According to DFT-LDA, a neutral vacancy on the F sublattice in LiBrF4 (I-4) (48-atom cell) has a calculated HOMO-LUMO energy gap ΔEHL of 0.773 eV.
According to r2SCAN+D3(BJ)-ATM, a neutral Pd vacancy (12-fold site) in HfPd5Zn (P4/mmm) (28-atom cell, from the pure elements) has a defect formation energy of 1.81 eV.
At the HISS level, the Ga4PtIr3 (110) surface (P4/mmm) (8.2 Å film) shows a density of states within about 0.2 eV of the Fermi energy of 0.261 states/eV per atom.
According to TPSSh, Zn4SnGeO8 (C2/m) has a calculated largest spacing between adjacent energy levels near the Fermi level of 2.228 eV and a calculated HOMO-LUMO energy gap ΔEHL of 2.228 eV.
According to DFT (PBEsol), a Si substitutional on Ti in Ti2HfN (Cmmm) (1 in 18) has a density of states within about 0.4 eV of the Fermi energy of 0.578 states/eV per atom.
According to r2SCAN+D3(BJ), a N substitutional on O (next to 1 Mg, 2 Sn and 1 Zn) in Sn2Zn3MgO8 (C2/m) (1 in 16) (remark: doubtful: it includes the strain energy of another functional's geometry) has an energy of substitution of 4.99 eV.
At the PET-MAD-S 1.6 (machine-learned potential) level, ZnHg4Se2Te3 (R3m) shows a formation energy per atom of -0.29 eV per atom.
At the MACE-MPA-0 (machine-learned potential) level, P substituting for Sn in Cu2ZnSnSe4 (I-42m) (1 in 4) shows an energy of substitution of 1.59 eV.
At the DFT (PBEsol) level, a Pb substitutional on In (site 5 of 6) in In6PAs2Sb3 (P1) (1 in 12) shows a calculated HOMO-LUMO energy gap ΔEHL of 0.000 eV.
At the DFT (r2SCAN) level, the Bi2Ni3Te2 (110) surface (C2/m) (11.3 Å film) shows a density of states within about 0.2 eV of the Fermi energy of 0.514 states/eV per atom.
According to hybrid DFT (HSE06), a neutral K vacancy (6-fold site) in K2AsHF6 (P1) (30-atom cell) has a calculated largest spacing between adjacent energy levels near the Fermi level of 3.595 eV, a calculated HOMO-LUMO energy gap ΔEHL of 2.361 eV, a total magnetization of the cell of 1 μ_B and a maximum local spin moment of 0.209 μ_B.
According to DFT (r2SCAN), Ni6Ag2CoCu3Sn4 (Cm) (remark: doubtful) has a formation energy per atom of 0.05 eV per atom.
According to DFT-LDA, the IrCs3H6 (110) surface (Fm-3m) (12.7 Å film) has a valence band maximum below the vacuum level of 3.38 eV.
According to DFT (r2SCAN), Li substituting for Ga in Cu7GaSi2 (I4/mmm) (1 in 5) has an energy of substitution of 0.17 eV.
At the N12 level, a Bi substitutional on Sb (site 1 of 2) in Sr8Sb5Te (I-4) (1 in 10) shows an energy of substitution of 0.26 eV.
At the DFT (PBEsol) level, the (11-20) surface of IrO3 (R-3c) (4.8 Å film) shows a γ_surf of 1.14 J/m2.